DFT results

r2SCAN gives ZrFeSn2 (Pbam, orthorhombic) a density of 8.14 g/cm³, an energy above competing phases of 86 meV/atom, a cohesive energy of 4.46 eV/atom and a states at Fermi level of 0.43 per eV per atom. r2SCAN predicts that ScNi2Al2Si (P6/mmm, hexagonal) has a density of 4.76 g/cm³, an energy above competing phases of 99 meV/atom, a cohesive energy of 4.85 eV/atom and a states at Fermi level of 0.43 per eV per atom. r2SCAN gives CaMgRh2O5 (P21/m, monoclinic) a density of 6.10 g/cm³, an energy above competing phases of 39 meV/atom and a cohesive energy of 5.12 eV/atom. r2SCAN gives ScMnB3C (Pbam, orthorhombic) a density of 4.73 g/cm³, an energy above competing phases of 103 meV/atom, a cohesive energy of 6.09 eV/atom and a states at Fermi level of 0.24 per eV per atom. r²SCAN+U predicts that Mo3TcO11 (Cm, monoclinic) has a density of 4.13 g/cm³ and an energy above competing phases of 21 meV/atom. r2SCAN gives Li4InO2 (Immm, orthorhombic) a density of 3.59 g/cm³, an energy above competing phases of 95 meV/atom, a cohesive energy of 3.66 eV/atom and a states at Fermi level of 0.08 per eV per atom. r2SCAN predicts that Mo3B2 (P4/mbm, tetragonal) has a density of 9.05 g/cm³, a cohesive energy of 6.25 eV/atom and a states at Fermi level of 0.467 per eV per atom. In experiments on Mo3B2 (P4/mbm), the density is 9.07 g/cm³ (tetragonal, theoretical density from lattice). r²SCAN+rVV10 predicts that Sr2PtHg (Amm2, orthorhombic) has a density of 8.17 g/cm³, an energy above competing phases of 22 meV/atom, a cohesive energy of 3.38 eV/atom and a states at Fermi level of 0.52 per eV per atom. r²SCAN+rVV10 predicts that ZnSn2Sb2 (C2/m, monoclinic) has a density of 5.68 g/cm³, a cohesive energy of 2.87 eV/atom and a states at Fermi level of 0.004 per eV per atom. r2SCAN predicts that MgTi5Cr6Ge6 (Amm2, orthorhombic) has a density of 6.06 g/cm³, an energy above competing phases of 46 meV/atom, a cohesive energy of 4.21 eV/atom and a states at Fermi level of 0.46 per eV per atom. r2SCAN gives MgAl2Si2 (P42/nmc) a density of 2.09 g/cm³ and a cohesive energy of 3.60 eV/atom. r²SCAN+rVV10 predicts that ZnSi2Bi2 (P3, trigonal) has a density of 6.96 g/cm³, an energy above competing phases of 78 meV/atom, a cohesive energy of 3.20 eV/atom and a states at Fermi level of 0.16 per eV per atom. r2SCAN gives TiCr2GeC2 (P63/mmc, hexagonal) a density of 6.09 g/cm³, an energy above competing phases of -41 meV/atom and a states at Fermi level of 0.38 per eV per atom. r²SCAN+rVV10 predicts that Bi2MnSnS6 (P21, monoclinic) has a density of 5.59 g/cm³, an energy above competing phases of 42 meV/atom and a cohesive energy of 3.61 eV/atom. r2SCAN gives Nb2Fe (I4/mmm, tetragonal) a density of 8.35 g/cm³, an energy above competing phases of 88 meV/atom, a cohesive energy of 5.78 eV/atom and a states at Fermi level of 0.58 per eV per atom. r2SCAN gives Na2Ba5Sr10Si32 (P1, triclinic) a density of 3.17 g/cm³, an energy above competing phases of 31 meV/atom and a cohesive energy of 4.04 eV/atom. r2SCAN predicts that SrGeO2 (P21, monoclinic) has a density of 4.85 g/cm³, an energy above competing phases of 71 meV/atom, a cohesive energy of 5.17 eV/atom and a states at Fermi level of 0.00 per eV per atom. r²SCAN+rVV10 gives Bi3SbTe6 (R-3m, rhombohedral) a density of 7.29 g/cm³, an energy above competing phases of -2 meV/atom and a cohesive energy of 2.78 eV/atom. r2SCAN predicts that LaPtNbO6 (P21/c) has a density of 7.46 g/cm³, an energy above competing phases of 106 meV/atom and a cohesive energy of 6.06 eV/atom. r2SCAN predicts that Li7O2 (I4/mmm, tetragonal) has a density of 1.01 g/cm³, an energy above competing phases of 136 meV/atom, a cohesive energy of 3.04 eV/atom and a states at Fermi level of 0.16 per eV per atom. r²SCAN+U gives Ti2O3 (I41/amd, tetragonal) a density of 4.41 g/cm³, an energy above competing phases of 172 meV/atom and a states at Fermi level of 0.14 per eV per atom. In the lab, Ti2O3 (trigonal, R-3c) shows a density of 4.6 g/cm³. r2SCAN predicts that Sr5GeAs2 (I-4, tetragonal) has a density of 3.98 g/cm³, an energy above competing phases of 72 meV/atom, a cohesive energy of 3.34 eV/atom and a states at Fermi level of 0.06 per eV per atom. r2SCAN gives K2Na3B3 (Pmmm, orthorhombic) a density of 1.18 g/cm³, an energy above competing phases of 61 meV/atom, a cohesive energy of 2.93 eV/atom and a states at Fermi level of 0.33 per eV per atom. r2SCAN gives Sr3Ca2O5 (R-3m, rhombohedral) a density of 4.45 g/cm³, an energy above competing phases of 27 meV/atom and a cohesive energy of 5.42 eV/atom. r2SCAN predicts that AlN (Fm-3m) has a density of 4.14 g/cm³, an energy above competing phases of 169 meV/atom and a cohesive energy of 5.65 eV/atom. In experiments on AlN (P63mc), the cohesive energy is 5.76 eV per atom (heats of formation). In experiments on AlN (wurtzite, P63mc), the density is 3.3 g/cm³ (298 K). r2SCAN gives Ba2SrGe2 (R3, rhombohedral) a density of 4.41 g/cm³, an energy above competing phases of 89 meV/atom, a cohesive energy of 3.32 eV/atom and a states at Fermi level of 0.48 per eV per atom. r2SCAN gives WIrAl3Si (Amm2, orthorhombic) a density of 9.59 g/cm³, an energy above competing phases of 110 meV/atom, a cohesive energy of 5.56 eV/atom and a states at Fermi level of 0.05 per eV per atom. r²SCAN+rVV10 predicts that AuO (C2/m, monoclinic) (nonmagnetic calculation) has a density of 11.86 g/cm³ and a cohesive energy of 3.41 eV/atom. OFR2 predicts that Mn2TiSi (P4/mmm, tetragonal) has a density of 6.52 g/cm³ and a states at Fermi level of 0.53 per eV per atom. r2SCAN gives CaSn8 (R-3m, rhombohedral) a density of 5.35 g/cm³, an energy above competing phases of 40 meV/atom, a cohesive energy of 3.27 eV/atom and a states at Fermi level of 0.05 per eV per atom. r²SCAN+U gives Li2Cr2B4O9(OH)3 (P1) a density of 3.52 g/cm³ and an energy above competing phases of 76 meV/atom. r2SCAN gives Mg3B18C2 (R-3m, rhombohedral) a density of 2.61 g/cm³ and a cohesive energy of 5.78 eV/atom.